- TaV2C2 (C2/c, monoclinic): OFR2 formation energy from the elements -0.60 eV/atom